According to optB88-vdW, a palladium dopant on a platinum site (PdPt) in orthorhombic platinum monosilicide in No. 62 (6.25% Pd-doped) has a density of states within about 0.4 eV of the Fermi level of 0.239 states/eV per atom.
At the DFT (PBEsol) level, an oxygen dopant on a nitrogen site (ON) (next to 4 Sc and 2 Ti) in Sc2Ti2N3 in No. 2 (1/15 substitution) shows a density of states within about 0.4 eV of the Fermi level of 0.401 states/eV per atom.
According to HSE06 hybrid DFT, HfTa2Si2 in No. 127 has a density of states within about 0.4 eV of the Fermi level of 0.210 states/eV per atom.
According to r2SCAN+rVV10, a neutral oxygen vacancy (VO) (next to 1 Mn and 1 Ti) in Ba3Ti2MnO9 in No. 164 (30-atom simulation cell, with respect to the elemental phases) (remark: doubtful: it includes the strain energy of another functional's geometry) has a defect formation energy of 3.3 eV.
At the DFT (PBEsol) level, Fe3Ni2Pd3 in No. 65 shows a net moment of 1.4 μB/atom.
At the HSE06+D3 level, a two-dimensional structure of NbS2H in No. 160 (3-layer slab) (remark: doubtful) shows an ionization energy of 6.7 eV.
At the HSEsol level, the (010) surface of LaCrS3 in Pnma (7.5 Å film) shows a largest spin moment on one atom of 2.919 μB.
At the DFT (PBEsol) level, In3Al2N4As in No. 160 shows a volume of 16 Å³/atom.
At the r2SCAN meta-GGA level, a selenium dopant on a boron site (SeB) in yttrium hexaboride in No. 221 (1/24 substitution) (remark: doubtful) shows a substitution energy of 4.2 eV.
According to AM05, BaZn2Bi2 in No. 139 has a density of states within about 0.4 eV of the Fermi level of 0.255 states/eV per atom.
At the r2SCAN meta-GGA level, a neutral sulfur-on-selenium antisite defect (SSe) in Pb4S2SeTe in No. 6 (32-site supercell) shows a calculated widest gap near the Fermi level of 0.499 eV and a calculated gap between filled and empty levels of 0.499 eV.
At the PET-OMat-S (machine-learned potential) level, Nb2TaVGe4Sb4 in No. 107 shows a bulk modulus of 118 GPa.
At the TM level, a (001) film of PtN2 (about 12 Å thick, with P for the outermost N) shows a density of states within about 0.2 eV of the Fermi level of 0.346 states/eV per atom.
According to r2SCAN meta-GGA, a (001)-oriented film of dizirconium carbide (about 9 Å thick, with titanium in place of the outermost zirconium) has a work function of 3.7 eV.
According to WC, Se substituting for P in Ba4P2S in I41/amd (1 in 8) (remark: doubtful: it includes the strain energy of another functional's geometry) has a substitution energy of -1.4 eV.
At the r2SCAN meta-GGA level, K2Pb2AsSb in No. 156 shows an energy of formation of -0.5 eV/atom.